Q: What does r2SCAN give for Y2RuPt3Si4 (space group P-4m2)?
A: The cell volume per atom is 16.9 Å^3/atom.

Task: estimate the r2SCAN+rVV10 result for Ca2CuSb2 (space group Cmc2_1).
Answer: cell volume per atom 26.6 Å^3/atom

Task: estimate the r2SCAN+rVV10 result for C15H16FeO2 (space group P2_1).
Answer: cell volume per atom 8.7 Å^3/atom

Q: What does r2SCAN give for Cr4GaC2P (space group P-6m2)?
A: The cell volume per atom is 11.5 Å^3/atom.

Task: estimate the r2SCAN result for Y3CuGe3 (space group C2/m).
Answer: cell volume per atom 20.9 Å^3/atom

Q: What does r2SCAN+U give for K3Cr(OH)6 (space group R-3c)?
A: The cell volume per atom is 11.3 Å^3/atom.

Task: estimate the r2SCAN+rVV10 result for Sr2RhPd3Bi4 (space group P-4m2).
Answer: cell volume per atom 24.9 Å^3/atom

Q: What does r2SCAN give for MgZr4InC2 (space group P-6m2)?
A: The cell volume per atom is 18.8 Å^3/atom.

Task: estimate the r2SCAN+rVV10 result for RbTlZrTe3 (space group P2_1/m).
Answer: cell volume per atom 35.1 Å^3/atom

Q: What does r2SCAN give for Rb2Hg2IrO6 (space group P-1)?
A: The cell volume per atom is 17.9 Å^3/atom.

Task: estimate the r2SCAN result for Hf2Rh2In (space group P4/mbm).
Answer: cell volume per atom 18.3 Å^3/atom

Task: estimate the r2SCAN+rVV10 result for C12H8FeMoN2O4 (space group P2_1/m).
Answer: cell volume per atom 10.2 Å^3/atom

Task: estimate the r2SCAN+rVV10 result for ScInSnBr6 (space group P312).
Answer: cell volume per atom 34.4 Å^3/atom

Task: estimate the r2SCAN result for Rb4PaO5 (space group I4).
Answer: cell volume per atom 21.3 Å^3/atom

Task: estimate the r2SCAN+rVV10 result for CsRbSnTe3 (space group P-1).
Answer: cell volume per atom 44.8 Å^3/atom

Task: estimate the r2SCAN+U+rVV10 result for RbAgFeBr5 (space group C2/c).
Answer: cell volume per atom 32.8 Å^3/atom